Within diffusion Monte Carlo on cohesion (with LDA's fixed nodes, against r2SCAN), YScO$_3$ [Pnma, No. 62] is found to have a DMC correction to the cohesive energy of 0.03 eV per atom.
RbP$_3$O$_8$ [P-3, No. 147] was studied in diffusion Monte Carlo on cohesion (with LDA's fixed nodes, against r2SCAN), where its DMC correction to the cohesive energy equals -0.03 eV per atom.
Within diffusion Monte Carlo on cohesion (with LDA's fixed nodes, against r2SCAN), KCa$_2$(HPO$_4$)(H$_2$PO$_4$)$_3$·2H$_2$O [P1, No. 1] is found to have a DMC correction to the cohesive energy of -0.03 eV per atom.
Within diffusion Monte Carlo on cohesion (with LDA's fixed nodes, against r2SCAN), MgH$_2$ [Pn-3m, No. 224] is found to have a DMC correction to the cohesive energy of -0.02 eV per atom.
Within diffusion Monte Carlo on cohesion (with LDA's fixed nodes, against r2SCAN+rVV10), IO$_2$ [P2$_1$/c, No. 14] is found to have a DMC correction to the cohesive energy of -0.41 eV per atom.
Ca$_4$SbAsO [I4mm, No. 107] was studied in diffusion Monte Carlo on cohesion (with LDA's fixed nodes, against r2SCAN+rVV10), where its DMC correction to the cohesive energy equals -0.40 eV per atom.
Within diffusion Monte Carlo on cohesion (with LDA's fixed nodes, against r2SCAN), CaC$_2$ [I4/mmm, No. 139] is found to have a DMC correction to the cohesive energy of -0.05 eV per atom.
ZrP2S6 [P42/m] was studied in diffusion Monte Carlo on cohesion (with LDA's fixed nodes, against r2SCAN), where its DMC correction to the cohesive energy equals 0.02 eV per atom.
Sb2O5 [C2/c] was studied in diffusion Monte Carlo on cohesion (with LDA's fixed nodes, against r2SCAN), where its DMC correction to the cohesive energy equals 0.11 eV per atom.
Within diffusion Monte Carlo on cohesion (with LDA's fixed nodes, against r2SCAN+rVV10), antifluorite Rb2O [Fm-3m] is found to have a DMC correction to the cohesive energy of -0.10 eV per atom.
Within diffusion Monte Carlo on cohesion (with LDA's fixed nodes, against r2SCAN+rVV10), KBrO3 [R3m] is found to have a DMC correction to the cohesive energy of -0.20 eV per atom.
Within diffusion Monte Carlo on cohesion (with LDA's fixed nodes, against r2SCAN), Ca$_9$Si$_3$Sb$_2$ [P-3m1, No. 164] is found to have a DMC correction to the cohesive energy of -0.23 eV per atom.
ScHS [P-6m2, No. 187] was studied in diffusion Monte Carlo on cohesion (with LDA's fixed nodes, against r2SCAN+rVV10), where its DMC correction to the cohesive energy equals -0.22 eV per atom.
AsSeI [C2, No. 5] was studied in diffusion Monte Carlo on cohesion (with LDA's fixed nodes, against r2SCAN+rVV10), where its DMC correction to the cohesive energy equals -0.20 eV per atom.
Within diffusion Monte Carlo on cohesion (with LDA's fixed nodes, against r2SCAN), MgSeO4 [Cmcm] is found to have a DMC correction to the cohesive energy of -0.05 eV per atom.
Within diffusion Monte Carlo on cohesion (with LDA's fixed nodes, against r2SCAN), LiAlTe2 [I-42d] is found to have a DMC correction to the cohesive energy of 0.13 eV per atom.
Cs$_3$As$_2$Br$_9$ [P-3m1, No. 164] was studied in diffusion Monte Carlo on cohesion (with LDA's fixed nodes, against r2SCAN+rVV10), where its DMC correction to the cohesive energy equals -0.12 eV per atom.
Within diffusion Monte Carlo on cohesion (with LDA's fixed nodes, against r2SCAN+rVV10), CaMg$_2$Sb$_2$ [P-3m1, No. 164] is found to have a DMC correction to the cohesive energy of -0.29 eV per atom.
Ba2ZrO4 [I4/mmm] was studied in diffusion Monte Carlo on cohesion (with LDA's fixed nodes, against r2SCAN+rVV10), where its DMC correction to the cohesive energy equals -0.24 eV per atom.
BrF$_5$ [Pnma, No. 62] was studied in diffusion Monte Carlo on cohesion (with LDA's fixed nodes, against r2SCAN), where its DMC correction to the cohesive energy equals -0.18 eV per atom.
Within diffusion Monte Carlo on cohesion (with LDA's fixed nodes, against r2SCAN), B$_6$P [R-3m, No. 166] is found to have a DMC correction to the cohesive energy of -0.15 eV per atom.
cubic CsK$_2$Sb was studied in diffusion Monte Carlo on cohesion (with LDA's fixed nodes, against r2SCAN+rVV10), where its DMC correction to the cohesive energy equals -0.11 eV per atom.
Cs3SeF [Pm-3m] was studied in diffusion Monte Carlo on cohesion (with LDA's fixed nodes, against r2SCAN+rVV10), where its DMC correction to the cohesive energy equals -0.11 eV per atom.
Mg$_3$(BO$_3$)(OH)$_3$ [P6$_3$/m, No. 176] was studied in diffusion Monte Carlo on cohesion (with LDA's fixed nodes, against r2SCAN), where its DMC correction to the cohesive energy equals -0.07 eV per atom.
Within diffusion Monte Carlo on cohesion (with LDA's fixed nodes, against r2SCAN), B$_2$SeS [R3m, No. 160] is found to have a DMC correction to the cohesive energy of -0.07 eV per atom.
Within diffusion Monte Carlo on cohesion (with LDA's fixed nodes, against r2SCAN+rVV10), MgBe$_3$C$_2$ [P4/nmm, No. 129] is found to have a DMC correction to the cohesive energy of -0.38 eV per atom.
BeB$_7$ [C2/m, No. 12] was studied in diffusion Monte Carlo on cohesion (with LDA's fixed nodes, against r2SCAN+rVV10), where its DMC correction to the cohesive energy equals -0.35 eV per atom.
La$_2$Be$_2$O$_5$ [C2/c, No. 15] was studied in diffusion Monte Carlo on cohesion (with LDA's fixed nodes, against r2SCAN), where its DMC correction to the cohesive energy equals 0.07 eV per atom.
Within diffusion Monte Carlo on cohesion (with LDA's fixed nodes, against r2SCAN+rVV10), ClO$_2$F [Cm, No. 8] is found to have a DMC correction to the cohesive energy of -0.32 eV per atom.
Within diffusion Monte Carlo on cohesion (with LDA's fixed nodes, against r2SCAN+rVV10), ScSiTe$_3$ [R-3, No. 148] is found to have a DMC correction to the cohesive energy of -0.14 eV per atom.
Within diffusion Monte Carlo on cohesion (with LDA's fixed nodes, against r2SCAN+rVV10), Ca$_4$SbPO [I4mm, No. 107] is found to have a DMC correction to the cohesive energy of -0.36 eV per atom.
Within diffusion Monte Carlo on cohesion (with LDA's fixed nodes, against r2SCAN), Be$_9$Al$_2$P$_8$ [P-4, No. 81] is found to have a DMC correction to the cohesive energy of -0.22 eV per atom.